First-principles data

[HSE] ZnCdCu2O4 (I-42m): V/N = 11.1 Å³/atom
[MS0] A15 IrV3: D(E) averaged from about 0.2 eV below to about 0.2 eV above EF = 0.438 states/eV per atom
[HISS] GaIrMg (I4mm): computed electronic band gap = 0.00 eV
[r²SCAN+D3(BJ)] CdCaBaSe3 (Cmcm), with the lattice vectors of BaCaCdS3: computed direct band gap = 2.503 eV